At the r²SCAN shifted to the HSE06 gap level, Rb₂PbHf₃O₈ (R3m, #160) shows an onset of direct absorption at 1 per μm of 4.97 eV, a theoretical onset above band gap of 0.05 eV, an onset of direct absorption at 10 per μm of 5.17 eV, a direct absorption at 589 nm of 0.00 per μm and an efficiency of an ideal solar cell 0.5 μm thick by direct absorption of 0.0 %.

At the r²SCAN+rVV10 shifted to the HSE06 gap level, LaYH₂I₄ (P6̄m2, #187) shows an onset of direct absorption at 1 per μm of 3.84 eV, a theoretical onset above band gap of 0.25 eV, an onset of direct absorption at 10 per μm of 4.33 eV, a direct absorption at 589 nm of 0.00 per μm and an efficiency of an ideal solar cell 0.5 μm thick by direct absorption of 0.3 %.

According to r²SCAN shifted to the HSE06 gap, Al₂Se₃ (Cc, #9) has an onset of direct absorption at 1 per μm of 3.19 eV, a theoretical onset above band gap of 0.29 eV, an onset of direct absorption at 10 per μm of 4.16 eV, a direct absorption at 589 nm of 0.00 per μm and an efficiency of an ideal solar cell 0.5 μm thick by direct absorption of 3.7 %.

At the r²SCAN shifted to the HSE06 gap level, Ba₃Lu₂MoO₉ (P3̄m1, #164) shows an onset of direct absorption at 1 per μm of 3.22 eV, a theoretical onset above band gap of 0.13 eV, an onset of direct absorption at 10 per μm of 3.91 eV, a direct absorption at 589 nm of 0.00 per μm and an efficiency of an ideal solar cell 0.5 μm thick by direct absorption of 2.7 %.

According to r²SCAN shifted to the HSE06 gap, Mn(BH₄)₂ (I4₁/acd, #142) has an onset of direct absorption at 1 per μm of 5.41 eV, a theoretical onset above band gap of 0.08 eV, an onset of direct absorption at 10 per μm of 5.53 eV, a direct absorption at 589 nm of 0.00 per μm and an efficiency of an ideal solar cell 0.5 μm thick by direct absorption of 0.0 %.

At the r²SCAN+rVV10 shifted to the HSE06 gap level, C₇H₄Ag₂O₆S (C2/c, #15) shows an onset of direct absorption at 1 per μm of 4.23 eV, a theoretical onset above band gap of 0.26 eV, an onset of direct absorption at 10 per μm of 4.40 eV, a direct absorption at 589 nm of 0.00 per μm and an efficiency of an ideal solar cell 0.5 μm thick by direct absorption of 0.0 %.

According to r²SCAN+rVV10 shifted to the HSE06 gap, K₂HfBr₄Cl₂ (C2/m, #12) has an onset of direct absorption at 1 per μm of 4.58 eV, a theoretical onset above band gap of 0.20 eV, an onset of direct absorption at 10 per μm of 4.72 eV, a direct absorption at 589 nm of 0.00 per μm and an efficiency of an ideal solar cell 0.5 μm thick by direct absorption of 0.0 %.

According to r²SCAN+U+rVV10 shifted to the HSE06 gap, V2Br3Cl (C2/m) has an onset of direct absorption at 1 per μm of 4.20 eV, a theoretical onset above band gap of 0.18 eV, an onset of direct absorption at 10 per μm of 5.42 eV, a direct absorption at 589 nm of 0.00 per μm and an efficiency of an ideal solar cell 0.5 μm thick by direct absorption of 0.0 %.